Calculated properties

1. rearranged form of α-cristobalite SiO2(101) with NH2, after replacing 0.6 NH2 per nm² by Cl, cell area 1.63 nm²: r2SCAN+rVV10 (remark: the surface is metastable, as it has a lower form) vacuum level offset between the modified and unmodified surfaces (modified minus unmodified), referenced to the bulk-like region of the slab 0.28 eV
2. gas-phase dissociative electron attachment e⁻ + MoCp2H → MoCpH + Cp⁻: r2SCAN-D4//ωB97X-D3(BJ) (remark: not checked against measurements; a ground state's spin is unsure) 0 K thermochemical threshold energy 3.13 eV
3. tetragonal Ba3O7Sn2 [#139]: DD-PBE0 on r2SCAN+rVV10 geometries theoretical energy band gap 4.08 eV
4. Si–O bond cleavage in Si(OH)3-OH via acid hydrolysis with H3O⁺ in water, explicit solvation by 3 further H2O, 1 mol dm⁻³ etchant, by an associative mechanism: ωB97M-V/C-PCM//B3LYP-D4 (remark: this method missed its lab check; the change with temperature is unreliable; probably too high, as the hydronium must stay beside the bond) log10 of the Eyring rate constant per bond (s⁻¹) at 80 °C and 1 M etchant 1.7, log10 of the Eyring rate constant per bond (s⁻¹) at 160 °C and 1 M etchant 2.0
5. silicon-doped Hf0.5Zr0.5O2 in the polar Pca2_1 phase, Si on 6.25% of cation sites, -1% biaxially strained (111) film, disorder represented by a single Hf15Zr15Si2O64 SQS, concerted polarization flip, polar and spacer layers exchanging roles: HSE06 on r2SCAN+rVV10 geometries (remark: not checked against measurements; may be too low, as this method's own top may lie elsewhere; another path to the same state is lower) ferroelectric switching barrier 21.5 meV per formula unit
6. gas-phase reaction GaH2Me → GaHMe + H: a collision-limit estimate on ωB97M-V//PBE0-D3(BJ) (remark: not checked against measurements) upper-limit estimate of log10(k_∞ / s⁻¹) at T = 200 °C -19.9, upper-limit estimate of log10(k_∞ / s⁻¹) at T = 300 °C -13.4, upper-limit estimate of log10(k_∞ / s⁻¹) at T = 400 °C -8.8
7. doubly H-occupied O vacancy in amorphous indium gallium zinc oxide (In:Ga:Zn = 5:1:6), site-averaged: r2SCAN + transition-state theory (remark: a learned potential made the glass; not checked against measurements) log10(k/s⁻¹) of the lowest-barrier metal-to-metal H hop at 100 °C, q = 0 3.8, log10(k/s⁻¹) of the lowest-barrier metal-to-metal H hop at 250 °C, q = 0 6.5, log10(k/s⁻¹) of the lowest-barrier metal-to-metal H hop at 400 °C, q = 0 7.9
8. Y-doped layered hexagonal Al0.83Sc0.17N (8.33% of cation sites, layers held flat), fully relaxed, single Al36Sc8Y4N48 SQS: HSE06 on r2SCAN+rVV10 geometries (remark: not checked against measurements) VBM position with the wurtzite VBM as zero, anion-aligned 1.26 eV, lowest unoccupied level relative to that of the wurtzite phase, aligned at the anions -0.43 eV
9. hexagonal HfRuSi [#189], r²SCAN geometry: PBEsol ρλ along the a axis at constant λ 41.1 ×10⁻¹⁶ Ω m², product of bulk resistivity and electron mean free path for current along c, with constant mean free path 6.78 ×10⁻¹⁶ Ω m², resistivity × mean free path (constant MFP, based on direction-averaged conductivity) 15.3 ×10⁻¹⁶ Ω m²
10. Ru(CO)3(ads) → Ru(CO)2(ads) + CO(ads) on Ru(0001): harmonic transition-state theory on optB88-vdW//rev-vdW-DF2 (remark: the same calculation in rev-vdW-DF2 missed its lab check on barriers; only an estimate, as no saddle converged) log10 of the forward rate constant in s⁻¹ at 200 °C 10.8, log10 of the forward rate constant in s⁻¹ at 300 °C 11.2, log10 of the forward rate constant in s⁻¹ at 400 °C 11.5, log10 of the backward rate constant in site⁻¹ s⁻¹ at 300 °C and unit coverages 10.2
11. Cl incorporated on the Ti sublattice where C54-type TiSi2(001) coherently joins O-terminated low-quartz SiO2(0001), most stable site, one solute atom per 0.59 nm², matched at 1:1 surface cells, rotated by 0.1°, SiO2 strained by -2.9% and -3.4%, with a the shortest axis and c the longest: r2SCAN (remark: an idealized interface, with no sites tried inside the SiO2; may not be fully relaxed) shortest Cl-Si distance from the solute 2.15 angstrom, shortest Cl-O distance from the solute 2.68 angstrom, Voronoi volume of the Cl solute 19.1 Å³
12. free-standing (210) slab of antipolar orthorhombic (Pbca) ZrO2 with 8 cation layers, Miller indices referred to a 10.1 × 5.3 × 5.1 Å cell, clean surface: PBEsol on r2SCAN+rVV10 geometries (remark: not checked against measurements) γ_surf (mean of both faces) 1.50 J m-2, energy above the bulk monoclinic (P21/c) polymorph 475.5 meV per cation, bulk energy of the parent phase with respect to monoclinic P21/c bulk 41.0 meV per cation, unsigned vacuum potential jump ΔV_vac between opposite faces 0.00 eV
13. PH3(ads) on β-Mo2N(001) (Mo/N-term.): r2SCAN+rVV10//rev-vdW-DF2 (remark: the same calculation in rev-vdW-DF2 missed its lab check on binding energies) harmonic ΔG_ads at 200 °C, 10 Pa -0.24 eV, harmonic ΔG_ads at 300 °C, 10 Pa -0.02 eV, harmonic ΔG_ads at 400 °C, 10 Pa 0.20 eV
14. gas-phase dissociative electron attachment e⁻ + Nb(NtBu)Cl → Nb(NtBu)⁻ + Cl: PBE0-D3(BJ)//ωB97X-D3(BJ) (remark: not checked against measurements) 0 K thermochemical threshold energy 3.93 eV
15. monoclinic hafnia [#14], N–Al complex (N_O–Al_Hf), charge +2, at a 3-fold site of O, C1 symmetry, local vibrational mode: the only one: HSE06 at r2SCAN's lattice (remark: its lab check passed, but had no case like this) harmonic frequency ω 1043 cm⁻¹
16. the aqueous cleavage of the B-O bond of B(OH)2-OSi(OH)3 (a cluster model of borosilicate glass) by NH2O⁻, 3 further explicit waters, etchant at 1 mol/L, associative path: ωB97M-V/C-PCM//B3LYP-D4 (remark: this method missed its lab check) Gibbs energy change ΔG for forming the prereaction complex from the separated reactants at 25 °C -50.7 kJ mol⁻¹, free energy of the B–O bond-forming transition state TS1 relative to the isolated reactants at 25 °C -3.9 kJ mol⁻¹, Gibbs free energy of the intermediate (adduct) relative to the separated reactants at 25 °C -51.5 kJ mol⁻¹, Gibbs free energy change ΔG on going from the separated reactants to the second TS (B–O scission) at 25 °C -4.4 kJ mol⁻¹, relative Gibbs energy of the post-reaction complex (25 °C, separated reactants as zero) -9.8 kJ mol⁻¹
17. gas-phase reaction PH2(NiPr2) → PH3 + iPrN=CMe2: PBE0-D3(BJ) (remark: not checked against measurements) reaction enthalpy at 298 K 55.0 kJ mol⁻¹, reaction entropy ΔS_r (298 K, 1 bar) 172 J/(mol K)
18. hexagonal silicon carbide [#186], 4H, relaxed (pure) shear in the (11-20)[0001] system: HSE06 on r2SCAN geometries (remark: past the first instability in r2SCAN; on a coarse k-mesh that may miss the band edges) band gap at the r2SCAN maximum stress 0.15 eV
19. polar orthorhombic ZrO2 (Pca21) with clustered Ce dopants on 12.5% of the cation sites, mechanically free Zr28Ce4O64 cell, single-domain switching, spacer layers turning polar and polar layers nonpolar: r2SCAN (remark: the same calculation in r2SCAN+rVV10 missed its lab check; real films switch at far lower fields) intrinsic switching field from the maximum slope of the energy path, forward 6.4 MV/cm, E_c (intrinsic, max. path slope, backward) 4.2 MV/cm
20. copper interstitial in amorphous Si4O5N2, charge state +2, E_F at midgap, averaged over the lowest-energy site of each cell: r2SCAN (remark: not checked against measurements; a learned potential made the glass) heat of solution relative to bulk Cu 4.06 eV, solution energy relative to a free copper atom 0.17 eV
21. gas-phase reaction SiHMe(OEt)2 → SiHMe(OH)(OEt) + C2H4: transition-state theory on ωB97M-V//PBE0-D3(BJ) (remark: not checked against measurements) lg(k∞/s⁻¹) at T = 200 °C -15.9, lg(k∞/s⁻¹) at T = 300 °C -10.8, lg(k∞/s⁻¹) at T = 400 °C -7.1
22. aluminum at the coincidence-lattice interface of ruthenium (0001) with the titanium-terminated (111) face of TiN, Γ = 1/1.01 atoms/nm², 16:13 interface supercell, twisted by 13.9°, TiN lattice strained 0.3% and 0.3%: r2SCAN (remark: not checked against measurements; an idealized interface, with no sites tried inside the TiN) segregation energy at the most stable site, relative to a substitutional site in bulk Ru (negative = favorable segregation) -0.28 eV
23. orthorhombic scandium monogermanide [#63]: r2SCAN (remark: not checked against measurements) total EPC strength λ 0.280, λ_tr along the a axis 0.290, transport electron-phonon coupling constant λ_tr along b 0.280, transport electron-phonon coupling strength λ_tr for current along c 0.331, logarithmic mean phonon energy, ω_log 19.6 meV
24. bare, unpassivated amorphous InGaZnO4, Cl atom (bonded to Ga of the surface) of reacted SiH2Cl2 (split into ClH2Si (on O and Zn) and Cl (on Ga)), adsorbate coverage of 0.86 per nm²: PBEsol ΔSCF on r2SCAN+rVV10 geometries (remark: not checked against measurements; one small patch, and a learned potential made the glass; other products may be lower) Cl 2p3/2 core-level shift (CLS) from the line of Cl bound to Si in gas-phase SiH2Cl2 -1.79 eV
25. zinc-blende Ge0.5Si0.5, O substituting for Ge, ordered structural model, 1×10²⁰ neutral defects per cm³, oxygen displaced from the lattice site on relaxation, like an interstitial with an adjacent vacancy: HSE06 (partly with r2SCAN force constants) + T-matrix and Boltzmann transport (remark: the same calculation in r2SCAN missed its lab check; from a small supercell, whose images affect the defect strongly; the real, disordered material conducts heat much less well) mean defect-induced phonon scattering rate at 0.5 THz 0.062 ns⁻¹, mean defect-induced phonon scattering rate at 1 THz 1.1 ns⁻¹, mean defect-induced phonon scattering rate at 1.5 THz 9.5 ns⁻¹, mean defect-induced phonon scattering rate at 2 THz 86 ns⁻¹, mean defect-induced phonon scattering rate at 3 THz 83 ns⁻¹, mean defect-induced phonon scattering rate at 4 THz 120 ns⁻¹
26. a-Al2O3 surface, F surface density 7.2 nm⁻², reaction Al(py)2* + 3 F* → Al vacancy + AlF3(py)2(g) (py = pyridine) at a top Al atom (originally bonded to 2 O and 2 F), cell area 1.11 nm²: r2SCAN+rVV10 (remark: not checked against measurements; a state may be metastable; crowded by its periodic images; one patch of a glass that a learned potential made; the surface is metastable, as it has a lower form) energy cost of releasing the etch product from the surface into the gas phase 3.13 eV
27. hydrogen interstitial (H_i) in a-In-Ga-Zn-O with In:Ga:Zn = 4:1:1, E_F = E_CBM, μ = ½E(H2): HSE06 (remark: a learned potential made the glass; not checked against measurements) σ(E_f) at the most stable site across samples, q = +1 0.24 eV, standard deviation across samples of the formation energy at the most stable site in charge state -1 (hydride only for charge -1) 0.18 eV
28. layered hexagonal (held flat) GaN with Sc on 25% of the cation sites, clamped to the wurtzite phase's (0001) plane at -2% biaxial strain, one quasi-random Ga36Sc12N48 cell: PBEsol (remark: not checked against measurements) cell length a 3.203 angstrom, unit-cell edge c 5.153 angstrom
29. polar o-Hf0.5Zr0.5O2 with 3.12% of the cations replaced by Ca and 1.56% of the O sites left vacant as compensation, (111) film, +2% biaxial strain, Zr16Hf15CaO63 SQS cell, homogeneous polarization switching via Pbcm with O crossing the cation planes: r2SCAN (remark: the same calculation in r2SCAN+rVV10 missed its lab check; real films switch at far lower fields) intrinsic switching field from the maximum slope of the energy path, forward 18.2 MV/cm, E_c (intrinsic, max. path slope, backward) 17.3 MV/cm
30. gaseous NbF4(CO), name: carbonyltetrafluoroniobium: ωB97M-V//ωB97X-D3(BJ) (remark: not checked against measurements) EA_adiab 2.07 eV
31. beta-silicon nitride [#176], Zn interstitial defect, charge state +2: PBEsol (partly with r2SCAN force constants) + T-matrix (remark: not checked against measurements; the defect's scattering is probably a little low; a weak resonance can come from the cell's size; this method makes the pure crystal's conductivity far too high; rough, as an atom is too loosely held to be harmonic) resonant frequency of phonon–defect scattering 1.3 THz
32. CH3F adsorbed on Ir(111): r2SCAN+rVV10//rev-vdW-DF2 (remark: the same calculation in rev-vdW-DF2 missed its lab check) adsorption energy, with more negative values meaning stronger binding -0.34 eV, formation energy w.r.t. CH4(g) + HF(g) + H2(g) 0.86 eV